Calculated properties

diamond cubic Si (Fd-3m), Ge on Si's site next to interstitial O, charge 0, C1 but nearly Cs symmetry, local vibrational mode: the highest of 2, an asymmetric Si-O-Si stretch by r²SCAN -> harmonic vibrational frequency 1153 cm^-1, harmonic frequency calculated in the 64-atom host supercell with one k-point 1137 cm^-1, harmonic frequency ω with the defect oxygen atom labeled as ¹⁸O instead of ¹⁶O 1100 cm^-1
NH2-terminated α-cristobalite SiO2(101) (4.9 NH2/nm²), band of the rock of NH2 bonded to Si (2 modes per cell) at the reacting site after the step N-H* + Hf(NEtMe)4 → N-Hf(NEtMe)3* + HNEtMe, 1.6 nm² cell by rev-vdW-DF2 (remark: such values missed their lab check in r2SCAN+rVV10; one of several forms of this termination; the product may have lower forms) -> ω_harm (intensity-weighted mean) 873 cm^-1